non-crystalline InGaZnO4 formed by cooling at 3 kelvin per picosecond, O atom (bonded to 1 In and 2 Ga at 1.80 to 2.25 Å), quenched, defect-free, sample ID 2; DFT-r2SCAN (remark: such values missed their lab check; a learned potential made the glass; the sign means little, as η is near 1); ¹⁷O QCC (C_Q): 5.38 MHz; quadrupole asymmetry parameter η: 0.94
amorphous multicomponent oxide with In, Ga and Zn cations in a mole ratio of 1:1:4, O atom (bonded to 1 In and 3 Zn; 3.76 Å from the defect) at an O vacancy holding two H (charge +2; as one H on metal and a hydroxyl; the missing O was bonded to 1 Ga and 2 Zn; nearest metals Ga at 1.8 Å, Zn at 1.9 Å, Zn at 2.9 Å, Ga at 3.3 Å and Zn at 3.4 Å); DFT-r2SCAN (remark: such values missed their lab check; a learned potential made the glass); ¹⁷O QCC (C_Q): 1.67 MHz; quadrupole asymmetry parameter η: 0.39
amorphous ternary oxide containing indium and zinc in a mole ratio of 5 to 1, O atom (bonded to 4 In; to 3 In without the defect; 2.20 Å from the defect) at an O vacancy holding one H (charge +1; as H on metal; the missing O was bonded to 4 In; nearest metals In at 2.2 Å, In at 2.3 Å, In at 2.5 Å, In at 2.7 Å and Zn at 2.9 Å); LAK on r²SCAN geometries (remark: such values missed their lab check; a learned potential made the glass; the sign means little, as η is near 1); ¹⁷O QCC (C_Q): 0.57 MHz
amorphous In-Ga oxide (In:Ga = 1:1), O atom (bonded to 1 In and 2 Ga at 1.82 to 2.44 Å), defect-free, quenched sample 4; r²SCAN with semicore states (remark: such values missed their lab check; a learned potential made the glass); ¹⁷O QCC (C_Q): 5.13 MHz
amorphous ternary oxide containing gallium and zinc in a mole ratio of 1 to 5, O atom (bonded to 4 Zn; 3.26 Å from the defect) at interstitial H (charge -1; as a hydroxyl; nearest metals Zn at 2.4 Å, Zn at 2.4 Å, Zn at 2.6 Å, Zn at 2.6 Å and Zn at 3.3 Å); DFT-r2SCAN (remark: such values missed their lab check; a learned potential made the glass; it may ionize in a larger cell; metals trap two of the electrons, and in HSE06 such forms are almost never as stable as charge +1; includes a lasting rearrangement of the glass); ¹⁷O QCC (C_Q): 1.79 MHz; quadrupole asymmetry parameter η: 0.47
amorphous multicomponent oxide with In, Ga and Zn cations in a mole ratio of 1:1:2, O atom (bonded to 1 In, 1 Ga and 1 Zn; 3.59 Å from the defect) at interstitial H (charge +1; as a hydroxyl; nearest metals Ga at 2.4 Å, Ga at 2.6 Å, In at 2.8 Å, Zn at 3.1 Å and In at 3.3 Å); LAK on r²SCAN geometries (remark: such values missed their lab check; a learned potential made the glass); ¹⁷O QCC (C_Q): 5.01 MHz
amorphous In-Ga-Zn oxide (In:Ga:Zn = 10:1:1), O atom (bonded to 4 In; 3.97 Å from the defect) at interstitial H (charge -1; as a hydroxyl; nearest metals In at 2.6 Å, In at 2.6 Å, In at 2.8 Å, In at 2.9 Å and In at 3.0 Å); LAK on r²SCAN geometries (remark: such values missed their lab check; a learned potential made the glass; it may ionize in a larger cell; metals trap two of the electrons, and in HSE06 such forms are almost never as stable as charge +1; includes a lasting rearrangement of the glass); ¹⁷O QCC (C_Q): 1.98 MHz
amorphous In-Ga-Zn oxide (In:Ga:Zn = 2:1:1), O atom (bonded to 1 In, 1 Ga and 2 Zn; to 1 In, 1 Ga and 1 Zn without the defect; 3.30 Å from the defect) at interstitial H (charge +1; as a hydroxyl; nearest metals Zn at 2.5 Å, Ga at 2.5 Å, In at 2.6 Å, Ga at 2.7 Å and In at 2.8 Å); LAK on r²SCAN geometries (remark: such values missed their lab check; a learned potential made the glass); ¹⁷O QCC (C_Q): 3.89 MHz